First-principles data

Q: What does DFT (LDA) give for boron- and gadolinium-codoped wurtzite AlN, with 8.33% and 8.33% of cation sites occupied, respectively (zero stress, single Al₄₀B₄Gd₄N₄₈ SQS, homogeneous polarization switching via the nonpolar h-BN-like phase)?
A: The spontaneous polarization (half the charge switched along c) is 132.5 μC/cm².

Task: estimate the DFT-PBEsol result for oxygen-doped wurtzite Al₀.₇₅Sc₀.₂₅N (6.25% of the anion sites) with 2.08% compensating cation vacancies ((0001) film, -1% biaxial strain, Al₃₅Sc₁₂N₄₅O₃ SQS cell, homogeneous polarization switching via the h-BN-like structure).
Answer: spontaneous polarization (half the charge switched along c) 117.2 μC/cm²

Q: What does DFT-PBEsol give for wurtzite AlN with Zn on 4.17% of the cation sites and O on 4.17% of the anion sites (stress-free, one quasi-random Al46Zn2N46O2 cell, uniform polarization reversal through the layered hexagonal structure)?
A: The spontaneous polarization (half the charge switched along c) is 132.1 μC/cm².

Q: What does DFT-r2SCAN give for Hf₀.₅Zr₀.₅O₂ in the polar orthorhombic Pca2_1 phase ((101) thin film, in-plane biaxial strain 0%, one Hf₁₆Zr₁₆O₆₄ quasirandom supercell, homogeneous ferroelectric switching along the polar/spacer layer-exchange path) (remark: not checked against measurements)?
A: The spontaneous polarization (half the charge switched along c) is 52.0 μC/cm².